| Compound | Space group | Case | Theory | Result |
|---|---|---|---|---|
| GeSiSn$_{2}$ | P3m1 | neutral Sn antisite on the Ge site (next to 1 Ge and 3 Sn), 32-atom simulation cell | PBEsol | density of states N(E) averaged over approximately E$_{F}$ ± 0.4 eV 0.152 states/eV per atom |
| chalcopyrite AgInSe2 | I-42d | (110) surface, 6.4 Å film | r²SCAN+D3(BJ)-ATM | surface formation energy 0.4 J m-2 |